Computed values

Compound  Case  Theory  Remark  Result
gaseous MnBr(CO)2  name: bromodicarbonylmanganese  binary-encounter-Bethe (BEB) theory on G0W0 levels//ωB97X-D3(BJ)  not checked against measurements  total ionization cross section at an incident electron energy of 8 eV 0.0661 Å²; total ionization cross section at an incident electron energy of 10 eV 0.346 Å²; total ionization cross section at an incident electron energy of 12 eV 1.33 Å²; total ionization cross section at an incident electron energy of 15 eV 2.92 Å²; total ionization cross section at an incident electron energy of 20 eV 5.50 Å²; total ionization cross section at an incident electron energy of 30 eV 9.60 Å²
clean Ta(110) surface  C atom (in C14H17Ru; bonded to H and 2 C, and to 3 Ta of the surface) of reacted Ru(EtCp)2 (split into C14H17Ru (on Ta) and H (on Ta)), surface concentration Γ = 0.81 nm⁻²  PBEsol ΔSCF on r2SCAN+rVV10 geometries  its lab check passed, but had no case like this; other products may be lower  C 1s BE (vs. EF, one-point calibration to experiment) 284.70 eV
gas-phase dissociative ionization e⁻ + SeMe(tBu) → SeMe + tBu⁺ + 2 e⁻  -  ωB97M-V//ωB97X-D3(BJ)  not checked against measurements  reaction threshold energy from thermochemistry at 0 K 9.04 eV
a-InGaZnO (In:Ga:Zn = 2:1:1)  11 O atoms (those within 4 Å of the defect) at an O vacancy (charge +2; the missing O was bonded to 3 In and 1 Ga; nearest metals In at 2.2 Å, In at 2.3 Å, Ga at 2.4 Å, In at 2.5 Å and In at 3.3 Å)  r2SCAN  not checked against measurements; a learned potential made the glass; without the cell's charged background, about 0.2 eV higher per unit of positive charge  mean initial-state ΔEB(O 1s) relative to the same atoms with no defect 0.37 eV